First-principles data

DFT (PBEsol) run on Mg2TeH2 [I4/mmm] finished: density of states within about 0.2 eV of the Fermi level = 0.124 states/eV per atom